tetragonal RbAuF4 (I4/mcm) / r²SCAN / net moment 0.00 μB per atom